Relaxed structures from a DFT study of Ge on As's site at the Ga core of the 30° Shockley partial in GaAs (F-43m)

They can include metastable forms and reference structures, such as a clean host or a free molecule. Learned potentials proposed many of the starting structures, and made any amorphous part.

The defect in the dipole's cell (As287Ga288Ge, charge +2, net moment 0.9 μB), relaxed in r2SCAN:
576
Lattice="21.4436 -19.6645 0.9696 20.3312 19.6645 -0.8532 0 0 16.0337" pbc="T T T"
As 12.495 9.404 -0.355
Ga 28.723 10.221 -0.289
As 17.194 6.135 -0.185
As 24.151 6.12 -0.156
Ga 19.513 6.942 -0.154
Ga 26.457 6.932 -0.208
As 19.486 9.396 -0.168
As 26.426 9.385 -0.213
Ga 14.826 10.217 -0.234
Ga 21.802 10.206 -0.163
As 14.852 12.68 -0.21
Ga 24.113 13.477 -0.156
Ga 17.26 3.683 -0.118
Ga 24.22 3.666 -0.1
As 21.804 12.663 -0.128
Ga 17.182 13.488 -0.138
As 24.138 15.932 -0.08
Ga 22.028 0.397 0.045
As 17.256 15.946 -0.049
Ga 19.583 16.778 -0.025
As 12.968 -0.455 0.142
Ga 15.214 0.416 0.054
Ga 26.854 -2.868 0.242
Ga 12.987 -2.916 0.287
As 31.644 -3.589 0.405
Ga 10.73 -6.305 0.469
Ga 31.63 -6.073 0.497
As 10.757 -3.895 0.475
As 8.392 -7.009 0.592
Ga 6.101 -2.899 0.716
Ga 34.001 -2.818 0.852
As 6.142 -0.425 0.857
Ga 3.904 0.446 0.966
As 41.225 -0.422 1.099
Ga 38.934 0.414 1.163
As 4.221 2.887 1.203
As 34.168 -0.371 1.282
Ga 6.583 3.691 1.266
As 6.638 6.147 1.37
Ga 34.492 3.751 1.506
As 34.529 6.191 1.541
Ga 8.983 6.933 1.559
Ga 11.329 10.253 1.622
As 11.427 2.811 1.683
As 32.195 2.988 1.678
As 13.689 6.131 1.724
Ga 29.91 6.994 1.673
As 29.892 9.434 1.693
As 9.582 -0.621 1.763
Ga 13.743 3.675 1.8
As 27.623 6.132 1.788
Ga 16.015 6.947 1.805
Ga 22.991 6.934 1.849
As 15.999 9.404 1.783
As 22.96 9.388 1.837
Ga 18.323 10.213 1.834
Ga 25.269 10.2 1.799
As 25.262 12.652 1.83
As 18.432 2.858 1.909
As 25.384 2.851 1.908
Ga 20.745 3.67 1.919
Ga 27.681 3.674 1.85
As 20.678 6.124 1.858
As 18.338 12.672 1.87
Ga 20.657 13.487 1.887
As 23.219 -0.422 2.048
As 30.046 -0.416 1.952
Ga 25.521 0.397 2.01
As 20.712 15.945 1.973
Ga 23.027 16.776 1.952
As 16.277 -0.413 2.114
Ga 11.765 0.398 2.076
Ga 18.576 0.409 2.07
As 18.731 -16.787 2.21
Ga 21.042 -15.954 2.173
As 21.041 -3.685 2.192
Ga 16.409 -2.867 2.218
Ga 23.354 -2.874 2.197
As 21.109 -13.5 2.254
Ga 16.501 -12.667 2.314
Ga 23.429 -12.682 2.263
As 16.504 -10.217 2.338
As 23.452 -10.226 2.292
Ga 18.813 -9.404 2.294
Ga 25.777 -9.414 2.335
As 18.79 -6.951 2.276
As 25.769 -6.957 2.308
Ga 21.103 -6.139 2.26
As 14.116 -3.703 2.307
As 28.053 -3.683 2.284
Ga 30.374 -2.829 2.334
Ga 14.156 -6.157 2.353
Ga 28.097 -6.14 2.38
Ga 9.557 -3.009 2.406
Ga 32.173 0.647 2.381
As 30.45 -10.256 2.486
Ga 11.877 -9.441 2.467
As 11.862 -6.998 2.495
As 32.795 -6.936 2.54
Ga 7.234 -6.202 2.611
As 7.251 -3.757 2.665
Ga 7.495 0.418 2.745
Ga 35.134 -6.151 2.755
As 35.192 -3.691 2.842
Ga 37.544 -2.892 2.931
As 2.834 -0.423 2.974
Ga 0.551 0.423 3.036
As 37.79 -0.436 3.149
Ga 35.503 0.365 3.253
As 7.796 2.83 3.258
As 35.618 2.855 3.463
Ga 10.171 3.59 3.609
As 10.163 6.075 3.596
Ga 33.38 6.99 3.564
Ga 31.087 3.844 3.689
As 31.052 6.259 3.681
Ga 12.491 6.932 3.702
As 12.494 9.407 3.653
Ga 28.736 10.223 3.717
As 14.927 2.855 3.846
As 28.844 2.857 3.84
As 17.189 6.127 3.825
Ga 26.464 6.946 3.797
As 19.488 9.395 3.84
As 26.432 9.398 3.793
Ga 14.824 10.22 3.776
Ga 21.805 10.208 3.846
As 14.846 12.684 3.805
As 21.917 2.853 3.932
Ga 17.253 3.672 3.895
Ga 24.22 3.668 3.907
As 24.159 6.123 3.85
Ga 19.51 6.938 3.856
As 21.816 12.667 3.879
Ga 17.176 13.488 3.877
Ga 24.13 13.486 3.852
As 24.184 15.946 3.925
Ga 22.061 0.401 4.043
Ga 28.917 0.375 3.979
As 17.236 15.946 3.971
Ga 19.562 16.775 3.988
As 19.765 -0.417 4.064
As 26.63 -0.427 4.055
Ga 15.057 0.411 4.089
As 22.185 -16.78 4.173
Ga 17.578 -15.961 4.228
Ga 24.514 -15.949 4.182
As 17.576 -3.688 4.219
As 24.532 -3.693 4.221
Ga 19.878 -2.869 4.187
As 12.732 -0.434 4.198
As 17.642 -13.503 4.303
As 24.586 -13.495 4.271
Ga 19.952 -12.681 4.266
Ga 26.919 -12.682 4.334
As 19.968 -10.224 4.295
Ga 22.285 -9.41 4.293
As 15.328 -6.962 4.342
As 22.268 -6.955 4.273
Ga 17.632 -6.141 4.282
Ga 24.591 -6.148 4.299
Ga 12.94 -2.883 4.299
Ga 26.853 -2.873 4.259
As 13.05 -10.24 4.44
As 26.953 -10.221 4.354
Ga 15.35 -9.411 4.353
As 29.3 -6.933 4.412
As 31.662 -3.585 4.403
Ga 29.287 -9.406 4.464
Ga 10.672 -6.141 4.486
Ga 31.631 -6.069 4.507
As 10.637 -3.662 4.498
As 8.384 -6.993 4.601
Ga 6.172 -2.901 4.718
As 6.418 -0.437 4.815
Ga 34.041 -2.85 4.853
Ga 4.093 0.419 4.937
Ga 32.252 0.644 4.869
As 41.154 -0.423 5.128
Ga 38.865 0.416 5.206
As 4.25 2.876 5.201
As 34.379 -0.435 5.283
Ga 6.599 3.681 5.259
As 6.648 6.141 5.367
Ga 34.511 3.752 5.483
As 34.537 6.192 5.549
As 32.229 2.971 5.64
Ga 8.988 6.933 5.561
Ga 11.327 10.258 5.631
As 11.385 2.788 5.714
As 13.677 6.115 5.735
Ga 29.905 7.003 5.71
As 29.89 9.441 5.713
Ga 13.723 3.651 5.817
Ga 27.671 3.683 5.825
As 27.617 6.139 5.795
Ga 16.007 6.937 5.814
As 15.996 9.397 5.79
As 22.96 9.386 5.846
Ga 18.322 10.207 5.841
Ga 25.269 10.195 5.81
As 25.257 12.646 5.845
As 30.241 -0.357 5.947
As 18.438 2.858 5.916
As 25.376 2.852 5.916
Ga 20.749 3.67 5.926
As 20.681 6.123 5.866
Ga 22.993 6.932 5.855
As 18.341 12.666 5.875
Ga 20.66 13.485 5.89
Ga 23.036 16.781 5.944
Ga 18.594 0.408 6.043
Ga 25.485 0.397 6.048
As 20.721 15.943 5.968
As 16.302 -0.419 6.062
As 23.193 -0.424 6.074
As 18.717 -16.786 6.222
Ga 21.032 -15.952 6.185
As 21.039 -3.686 6.205
Ga 16.41 -2.872 6.212
Ga 23.352 -2.876 6.207
As 21.104 -13.497 6.264
Ga 16.506 -12.664 6.32
Ga 23.425 -12.674 6.273
As 23.453 -10.218 6.301
Ga 18.814 -9.403 6.305
Ga 25.781 -9.406 6.347
As 18.788 -6.95 6.29
As 25.779 -6.946 6.318
Ga 14.161 -6.16 6.347
Ga 21.102 -6.14 6.272
As 14.118 -3.707 6.285
As 28.079 -3.659 6.29
Ga 30.409 -2.791 6.329
Ga 11.626 0.387 6.272
As 16.505 -10.215 6.351
Ga 11.877 -9.443 6.442
As 11.865 -7.002 6.437
Ga 28.109 -6.123 6.392
As 30.451 -10.256 6.494
As 32.788 -6.93 6.554
Ga 7.228 -6.214 6.63
Ga 9.524 -3.007 6.623
As 7.226 -3.774 6.713
Ga 35.128 -6.149 6.777
As 35.176 -3.689 6.879
As 2.874 -0.416 6.912
Ga 7.352 0.438 6.945
Ga 37.524 -2.88 6.953
Ga 0.584 0.424 6.991
As 37.707 -0.418 7.205
As 9.517 -0.614 7.253
Ga 35.407 0.438 7.345
As 7.759 2.856 7.287
As 35.6 2.899 7.482
Ga 10.148 3.607 7.632
As 10.154 6.086 7.607
Ga 33.374 6.995 7.569
Ga 31.089 3.726 7.677
As 31.072 6.179 7.679
Ga 12.487 6.934 7.71
As 12.493 9.408 7.658
Ga 28.724 10.221 7.729
As 28.814 2.887 7.833
As 17.194 6.135 7.833
Ga 26.458 6.934 7.809
As 19.487 9.396 7.85
As 26.427 9.386 7.805
Ga 14.825 10.217 7.784
As 14.851 12.679 7.813
Ga 29.001 0.444 7.916
As 14.948 2.855 7.853
As 21.914 2.85 7.944
Ga 17.261 3.683 7.899
Ga 24.22 3.667 7.917
As 24.152 6.12 7.862
Ga 19.514 6.941 7.863
Ga 21.803 10.206 7.854
As 21.805 12.662 7.889
Ga 17.182 13.488 7.88
Ga 24.114 13.476 7.861
As 24.139 15.932 7.937
As 26.702 -0.414 8.03
As 17.258 15.945 7.964
Ga 19.585 16.778 7.988
As 19.724 -0.415 8.082
Ga 15.214 0.416 8.071
Ga 22.027 0.397 8.063
As 22.194 -16.781 8.171
Ga 17.577 -15.957 8.244
Ga 24.523 -15.952 8.179
As 17.561 -3.683 8.229
As 24.541 -3.685 8.224
Ga 19.867 -2.868 8.196
As 12.969 -0.454 8.159
As 17.64 -13.5 8.314
As 24.59 -13.497 8.27
Ga 19.952 -12.68 8.277
Ga 26.924 -12.691 8.336
As 19.971 -10.224 8.304
Ga 22.288 -9.408 8.302
As 22.274 -6.952 8.281
Ga 17.621 -6.138 8.292
Ga 24.596 -6.141 8.306
Ga 12.987 -2.916 8.305
Ga 26.864 -2.866 8.262
As 13.03 -10.22 8.448
As 26.953 -10.228 8.361
Ga 15.339 -9.41 8.362
As 15.313 -6.957 8.353
As 29.297 -6.932 8.424
As 31.632 -3.576 8.414
Ga 29.286 -9.406 8.473
Ga 10.73 -6.305 8.486
Ga 31.625 -6.06 8.527
As 10.757 -3.895 8.492
As 8.392 -7.009 8.611
Ga 6.101 -2.899 8.733
Ga 33.994 -2.823 8.884
As 6.142 -0.425 8.874
Ga 3.904 0.445 8.982
As 41.227 -0.422 9.114
Ga 38.936 0.413 9.18
As 4.22 2.887 9.22
As 34.172 -0.375 9.31
Ga 6.582 3.69 9.282
As 6.637 6.147 9.387
Ga 34.491 3.748 9.519
As 34.529 6.19 9.556
Ga 8.981 6.934 9.576
Ga 11.326 10.258 9.638
As 11.427 2.812 9.7
As 32.196 2.984 9.691
As 13.688 6.134 9.739
Ga 29.911 6.991 9.689
As 29.893 9.432 9.712
As 9.582 -0.621 9.781
Ga 13.742 3.677 9.816
As 27.624 6.132 9.806
Ga 16.015 6.948 9.822
As 15.998 9.405 9.801
Ga 25.27 10.199 9.817
As 25.263 12.652 9.848
As 18.433 2.858 9.927
As 25.384 2.851 9.925
Ga 20.746 3.67 9.936
Ga 27.682 3.674 9.863
As 20.679 6.124 9.876
Ga 22.991 6.934 9.867
As 22.96 9.388 9.855
Ga 18.322 10.214 9.851
As 18.337 12.672 9.888
Ga 20.656 13.487 9.903
As 30.047 -0.416 9.953
Ga 25.523 0.396 10.025
As 20.711 15.945 9.989
Ga 23.026 16.775 9.969
As 16.277 -0.414 10.131
As 23.22 -0.422 10.064
Ga 11.765 0.399 10.093
Ga 18.576 0.408 10.087
As 18.731 -16.787 10.225
Ga 21.042 -15.955 10.189
As 21.043 -3.685 10.208
Ga 16.409 -2.867 10.235
Ga 23.359 -2.875 10.21
As 21.108 -13.5 10.271
Ga 16.501 -12.667 10.33
Ga 23.429 -12.682 10.279
As 23.451 -10.226 10.309
Ga 18.814 -9.404 10.31
As 18.79 -6.951 10.293
As 25.771 -6.955 10.325
Ga 21.104 -6.139 10.276
As 14.116 -3.703 10.324
As 28.068 -3.671 10.291
As 16.504 -10.217 10.354
Ga 25.776 -9.413 10.353
Ga 14.157 -6.157 10.37
Ga 28.097 -6.129 10.407
Ga 9.557 -3.009 10.423
Ga 30.407 -2.825 10.402
Ga 32.17 0.64 10.396
As 30.448 -10.255 10.505
Ga 11.877 -9.441 10.484
As 11.862 -6.998 10.512
As 32.786 -6.935 10.564
Ga 7.234 -6.202 10.629
As 7.251 -3.757 10.683
Ga 35.122 -6.142 10.774
Ga 7.495 0.418 10.762
As 35.195 -3.685 10.87
Ga 37.542 -2.893 10.942
As 2.834 -0.424 10.991
Ga 0.55 0.422 11.053
As 37.796 -0.438 11.165
Ga 35.512 0.371 11.274
As 7.796 2.831 11.275
As 35.621 2.86 11.477
Ga 10.17 3.59 11.626
As 10.163 6.075 11.612
Ga 33.382 6.989 11.579
Ga 31.089 3.836 11.704
As 31.055 6.253 11.699
Ga 12.491 6.935 11.719
As 12.491 9.409 11.669
Ga 28.737 10.221 11.734
As 17.188 6.128 11.842
Ga 26.465 6.944 11.815
As 26.432 9.396 11.812
Ga 14.821 10.225 11.793
As 14.84 12.688 11.821
As 14.926 2.856 11.863
As 21.918 2.852 11.95
As 28.844 2.856 11.856
Ga 17.252 3.673 11.912
Ga 24.222 3.667 11.924
As 24.159 6.122 11.868
Ga 19.509 6.939 11.873
As 19.487 9.396 11.857
Ga 21.804 10.209 11.862
As 21.815 12.668 11.896
Ga 17.17 13.49 11.893
Ga 24.128 13.486 11.868
As 24.183 15.947 11.942
Ga 28.922 0.369 11.988
As 17.232 15.949 11.987
Ga 19.558 16.775 12.005
As 19.766 -0.417 12.081
As 26.633 -0.43 12.069
Ga 15.056 0.412 12.105
Ga 22.062 0.4 12.059
As 22.184 -16.782 12.189
Ga 17.58 -15.959 12.244
Ga 24.512 -15.951 12.199
As 17.577 -3.688 12.235
As 24.534 -3.692 12.236
Ga 19.88 -2.87 12.203
As 12.732 -0.434 12.215
As 17.643 -13.501 12.319
As 24.583 -13.498 12.287
Ga 19.953 -12.68 12.282
As 19.968 -10.224 12.312
Ga 22.285 -9.41 12.309
As 22.267 -6.955 12.29
Ga 17.632 -6.142 12.298
Ga 24.59 -6.147 12.314
Ga 12.94 -2.883 12.316
Ga 26.859 -2.879 12.264
Ga 26.915 -12.687 12.351
As 26.946 -10.228 12.37
Ga 15.351 -9.412 12.37
As 15.328 -6.963 12.359
As 29.304 -6.942 12.426
Ge 31.669 -3.565 12.407
As 13.051 -10.241 12.457
Ga 29.276 -9.407 12.482
Ga 10.672 -6.142 12.503
Ga 31.618 -6.015 12.532
As 10.637 -3.662 12.515
As 8.384 -6.994 12.618
Ga 6.171 -2.901 12.735
As 6.417 -0.437 12.832
Ga 33.982 -2.844 12.876
Ga 32.257 0.634 12.891
Ga 4.092 0.419 12.954
As 41.155 -0.424 13.145
Ga 38.866 0.416 13.223
As 4.249 2.875 13.218
As 34.398 -0.428 13.301
Ga 6.598 3.68 13.277
As 6.647 6.14 13.384
Ga 34.513 3.751 13.497
As 34.538 6.192 13.565
Ga 8.987 6.933 13.578
As 11.385 2.789 13.731
As 32.233 2.964 13.661
Ga 29.906 6.999 13.727
As 29.891 9.438 13.73
Ga 11.329 10.257 13.652
Ga 13.722 3.653 13.833
Ga 27.675 3.676 13.845
As 13.676 6.116 13.752
As 27.619 6.134 13.814
Ga 16.006 6.938 13.83
As 15.994 9.398 13.805
Ga 25.268 10.195 13.826
As 25.378 2.85 13.934
As 18.438 2.858 13.932
Ga 20.749 3.67 13.943
As 20.68 6.124 13.882
Ga 22.992 6.933 13.871
As 22.959 9.386 13.862
Ga 18.32 10.209 13.857
As 25.256 12.646 13.861
As 18.339 12.668 13.89
Ga 20.659 13.486 13.906
As 30.241 -0.364 13.959
As 20.718 15.944 13.986
Ga 23.033 16.781 13.962
As 16.302 -0.419 14.078
As 23.194 -0.425 14.09
Ga 18.594 0.408 14.059
Ga 25.488 0.394 14.06
As 18.717 -16.785 14.239
Ga 21.031 -15.952 14.201
As 21.04 -3.686 14.222
Ga 16.411 -2.872 14.228
Ga 23.353 -2.877 14.221
As 21.103 -13.498 14.281
Ga 16.507 -12.664 14.337
Ga 23.423 -12.675 14.29
As 23.451 -10.22 14.318
Ga 18.815 -9.403 14.322
As 18.788 -6.95 14.307
As 25.776 -6.949 14.333
Ga 21.102 -6.14 14.288
As 14.118 -3.708 14.302
As 28.073 -3.658 14.31
Ga 30.41 -2.818 14.338
Ga 11.626 0.388 14.289
As 16.506 -10.215 14.368
Ga 25.778 -9.408 14.362
Ga 14.162 -6.161 14.364
Ga 28.107 -6.125 14.398
As 30.451 -10.257 14.508
Ga 11.878 -9.445 14.459
As 11.865 -7.003 14.453
As 32.787 -6.94 14.558
Ga 7.227 -6.214 14.647
Ga 9.524 -3.007 14.639
As 7.226 -3.773 14.729
Ga 35.116 -6.141 14.792
As 35.179 -3.677 14.883
As 2.873 -0.416 14.93
Ga 37.519 -2.88 14.973
Ga 0.583 0.424 15.009
Ga 7.352 0.438 14.962
As 37.707 -0.416 15.222
As 9.517 -0.614 15.269
As 7.759 2.856 15.304
Ga 35.409 0.453 15.356
As 35.603 2.908 15.503
Ga 10.149 3.607 15.649
As 10.155 6.085 15.624
Ga 33.374 6.994 15.586
Ga 31.09 3.724 15.692
As 31.072 6.178 15.698
Ga 12.489 6.933 15.729
Ga 29.002 0.429 15.927
As 14.947 2.855 15.869
As 28.817 2.88 15.857
As 26.7 -0.416 16.048
As 21.913 2.85 15.96
As 19.724 -0.415 16.098
As 22.193 -16.781 16.188
Ga 24.522 -15.952 16.196
As 17.561 -3.684 16.246
As 24.534 -3.687 16.246
Ga 19.867 -2.868 16.213
Ga 17.58 -15.953 16.261
As 17.642 -13.497 16.331
As 24.589 -13.498 16.287
Ga 19.953 -12.679 16.294
As 19.97 -10.223 16.322
Ga 22.287 -9.409 16.319
As 22.272 -6.953 16.299
Ga 17.621 -6.139 16.309
Ga 24.594 -6.144 16.321
Ga 26.924 -12.693 16.352
As 26.953 -10.229 16.376
Ga 15.339 -9.41 16.379
As 15.313 -6.958 16.37
As 29.298 -6.936 16.434
As 13.03 -10.221 16.465
Ga 29.286 -9.409 16.486
